Simulation summary

r2SCAN+rVV10 run on bare Pt(111), reaction Hf(NMe2)4 → Hf(NMe2)3* + NMe2* (Hf(NMe2)4 = tetrakis(dimethylamido)hafnium) at a full inhibitor layer of acetylacetone (enol) (bound by Hacac → C5H7O2* + ½ H2; 2.4 per nm²), 1.67 nm² cell (remark: not checked against measurements; other bonds change too; the inhibitors move aside, over an unknown barrier) finished: reaction energy with the products still adsorbed, referenced to the separated reactants = -0.33 eV
ωB97M-V//ωB97X-D3(BJ) run on gas-phase dissociative electron attachment e⁻ + HfMe4 → HfMe3 + CH3⁻ (remark: not checked against measurements) finished: thermochemical threshold Eth(0 K) = 3.53 eV
PBEsol ΔSCF on r2SCAN+rVV10 geometries run on Mo(110), with half a layer of O in threefold hollows (2×1), F atom (in F5W; bonded to W; one of 3 alike) of the adsorbed product of the step WF6 → WF5* + F*, coverage 0.89 per nm² (remark: its lab check passed, but had no case like this; the product may have lower forms) finished: EB(F 1s) (EF = 0, calibrated to one experimental line) = 684.21 eV
TASK on r2SCAN geometries run on heavily tin-doped 4H-SiC (P6_3mc) with 0.781% carbon-site substitution (3.8×10²⁰ cm⁻³), charge-neutral periodic doping, hexagonal site bonded to 4 silicon atoms, cell fixed to the undoped r2SCAN lattice, dopant site symmetry 3m, no spin-orbit interaction (remark: not checked against measurements; another form is close in energy, and other methods may prefer it) finished: energy shift upon doping of the lowest component of the split valence band maximum = -0.058 eV, SW of the lowest VBM sublevel = 86 %, dopant-induced energy shift of the second-lowest-lying state split from the valence-band edge = 1.047 eV, spectral weight of the second-lowest sublevel of the split valence band edge = 8 %
PBE0-D3(BJ) run on gas-phase reaction PH2(OMe) → PH + MeOH finished: imaginary frequency of the transition state (absolute value) = 1405 cm-1, P-H distance of the breaking bond at the TS = 1.620 angstrom, P-O distance of the breaking bond at the TS = 1.914 angstrom, RTS(O-H) for bond formation = 1.177 angstrom
r2SCAN+rVV10 run on bare Ru(0001), reaction Hf(NEtMe)4 → C12H31HfN4* + H* (by C-H scission; Hf(NEtMe)4 = tetrakis(ethylmethylamido)hafnium) at a full inhibitor layer of butanal (bound by butanal → C4H7O* + ½ H2; 3.8 per nm²), 1.57 nm² cell (remark: not checked against measurements; the inhibitors move aside, over an unknown barrier) finished: reaction energy with the products still adsorbed, referenced to the separated reactants = 0.13 eV
LAK on r2SCAN geometries run on glassy InGaZnO4, O atom (bonded to 2 Ga and 1 Zn; 3.01 Å from the defect) at an O vacancy holding two H (charge 0; as two H on metals; the missing O was bonded to 1 In and 2 Ga; nearest metals Ga at 2.0 Å, Ga at 2.0 Å, In at 2.4 Å, Zn at 2.9 Å and Zn at 3.0 Å) (remark: such values missed their lab check; a learned potential made the glass) finished: ¹⁷O quadrupole coupling constant (C_Q) = 4.53 MHz
LDA run on sub-stoichiometric tetragonal ZrO2 (P42/nmc) with 4.69% uncompensated vacancies on O sites, Zr32O61 periodic cell, no epitaxial constraint, relaxed lattice (remark: not checked against measurements) finished: computed energy band gap (counting any defect levels) = 0.71 eV
r2SCAN+rVV10 run on BF3 adsorbed on the α-cristobalite SiO2 (101) surface (4.9 single silanols nm⁻²), molecular adsorption, coverage 0.61 nm⁻² finished: q_ads (Bader, net) = -0.06 e, adsorption-induced vacuum level shift = 0.42 eV
PBEsol ΔSCF on r2SCAN+rVV10 geometries run on Si(100)-(2×1), with one Cl on each dimer atom, surface Si atom (bonded to Cl and 2 Si, and to O of the adsorbate; 1.9 Å below the adsorbate-free surface's top heavy atom) beside reacted CF3COOH (inserted into a surface Si-Si bond), coverage 0.85 per nm² (remark: other products may be lower) finished: silicon 2p3/2 ionisation energy referred to the adsorbate-free surface's vacuum level after calibration against a single measured line = 106.48 eV, ΔBE(Si 2p3/2) vs. the substrate peak = 1.47 eV
rev-vdW-DF2 run on SiF2I2 on Si-terminated tetragonal WSi2(112) (remark: this method missed its lab check on binding energies) finished: harmonic free energy of adsorption at 10 Pa and 200 °C = 0.76 eV, harmonic free energy of adsorption at 10 Pa and 300 °C = 1.02 eV, harmonic free energy of adsorption at 10 Pa and 400 °C = 1.27 eV
HSE06-D3(BJ)//r2SCAN+rVV10 run on a-HfO2 with a surface OH coverage of 6.7 per nm², reaction O-H* + MoO2Cl2 → O-MoOCl2(OH)*, 1.19 nm² surface unit cell (remark: not checked against measurements; one patch of a glass that a learned potential made) finished: reaction energy with the products still adsorbed, referenced to the separated reactants = -1.71 eV
r²SCAN run on interstitial H in amorphous In-Sn oxide (In:Sn = 9:1), charge -1, as a hydroxyl whose O is bonded to In at 2.15 Å, In at 2.29 Å, In at 2.33 Å, with the next O 2.25 Å from H (remark: a learned potential made the glass; this method's wavenumbers just missed their lab check) finished: calculated harmonic O-H stretch frequency = 3710 cm-1, oxygen–hydrogen bond length = 0.967 angstrom, Bader charge of H = 0.55 e
r2SCAN on r2SCAN+rVV10 geometries run on clean C54 TiSi2(001) surface, intact adsorbed BF3, surface concentration Γ = 0.64 nm⁻² (remark: the thin slab distorts; the surface is metastable, as it has a lower form) finished: work function Φ of the adsorbate/substrate system = 4.26 eV
rev-vdW-DF2 run on InMe3 adsorbed on bare Ir(111), coverage 0.98 per nm², reacted: split into InCH3 (on Ir) and 2 × CH3 (on Ir), 2 In-C bonds opened (remark: the same calculation in r2SCAN+rVV10 missed its lab check) finished: energy of reactive adsorption from the gas phase, negative for exothermic adsorption = -3.37 eV
ωB97X-D3(BJ) run on reactant adduct in the vapor-phase ligand-exchange step NbBr5 + Al(C2H5)3 → Nb(C2H5)Br4 + Al(C2H5)2Br, spin singlet finished: entropy minus the summed entropies of the isolated reactants, all at 1 bar and 298 K = -193.3 J/(mol K), internuclear distance R(Nb–H) of the additional bond between the two reactant fragments = 2.35 angstrom, MBO of the extra Nb–H bond between the two reactants = 0.14, Hirshfeld charge of the first reactant fragment = 0.17 e
CCSD(T)//ωB97X-D3(BJ) run on gas-phase ion-pair formation e⁻ + HfCp(OH) → Hf(OH)⁺ + Cp⁻ + e⁻ (remark: not checked against measurements) finished: thermochemical threshold Eth(0 K) = 8.96 eV
transition-state theory on rev-vdW-DF2//r2SCAN+rVV10 run on amorphous Al2O3 with 7.2 F per nm², ligand transfer F* + SiHCl(CH3)2 → Cl* + SiHF(CH3)2, which hands Cl to a top Al atom (originally bonded to 2 O and 2 F), 1.11 nm² cell (remark: r2SCAN+rVV10 missed its lab check on barriers; one patch of a glass that a learned potential made; the barrier may be largely the molecule's release from another site; the surface is metastable, as it has a lower form) finished: log10 of the rate per empty site in s⁻¹ for gas-phase reactant at 1 Torr crossing the barrier at 150 °C = -2.4, log10 of the rate per empty site in s⁻¹ for gas-phase reactant at 1 Torr crossing the barrier at 250 °C = -1.9, log10 of the rate per empty site in s⁻¹ for gas-phase reactant at 1 Torr crossing the barrier at 350 °C = -1.6, log10 k (k in s⁻¹) at 150 °C, starting from the adsorbed state = 1.8, log10 k (k in s⁻¹) at 250 °C, starting from the adsorbed state = 3.8, log10 k (k in s⁻¹) at 350 °C, starting from the adsorbed state = 5.2
harmonic free energies on rev-vdW-DF2 run on an adlayer of PF3 on Mo/Si-terminated tetragonal MoSi2(110), 1.25 nm² cell (remark: not checked against measurements; rough, and ignores reactions; a lower bound, as no denser layer was counted) finished: coverage in equilibrium with 10 Pa of PF3 at 200 °C = 5.6 per nm²
B2GP-PLYP-D3(BJ)//ωB97X-D3(BJ) run on gas-phase dissociative electron attachment e⁻ + InH3(OMe2) → InH3⁻ + Me2O (remark: not checked against measurements) finished: thermochemical threshold Eth(0 K) = 0.13 eV
ωB97M-V/SMD//B3LYP-D4 run on second transition state in the aqueous cleavage of the Ge-F bond of Ge(OH)3-F by acid hydrolysis with H3O⁺, 3 further explicit waters, etchant at 1 mol/L, associative path; at this point: Ge-F breaks and 2 H transfers finished: WBI of the Ge–F bond to the leaving group = 0.20, intrinsic atomic orbital partial charge on the central germanium atom = 1.78 e, IAO partial charge of the leaving fluorine atom = -0.57 e
ωB97X-D3(BJ) run on intermediate of the gas-phase reaction HfCl4 + SiH3OSiOSiH3 → Hf(SiCl(OSiH3)2)Cl3, singlet, with both the old and the new bonds; second reactant: a molecular model of a twofold Si, which is a silylene; surface modeled: silica finished: entropy minus the summed entropies of the isolated reactants, all at 1 bar and 298 K = -194.6 J/(mol K), internuclear distance R(Hf–O) of the additional bond between the two reactant fragments = 2.21 angstrom, MBO of the extra Hf–O bond between the two reactants = 0.40, Hirshfeld charge of the first reactant fragment = -0.07 e
rev-vdW-DF2//r2SCAN+rVV10 run on hydroxylated (010) surface of β-Ga2O3 with terminal and bridging OH densities of 5.8 and 5.8 nm⁻², respectively, reaction O-H* + ZnCl2 → O-ZnCl* + HCl (first ligand exchange), surface cell area 1.37 nm² (remark: not checked against measurements) finished: reaction energy after desorption of the gaseous product, relative to the separated reactants = -0.56 eV, reaction energy excluding product desorption (separated reactants to adsorbed products) = -0.97 eV, energy required to desorb the gaseous product = 0.42 eV
PBE0-D3(BJ)//ωB97X-D3(BJ) run on HfO(g) + e⁻ → Hf(g) + O⁻(g) (remark: not checked against measurements; includes a large, rough spin-orbit shift; an atom's spin-orbit lowering may be too small) finished: thermochemical threshold Eth(0 K) = 6.79 eV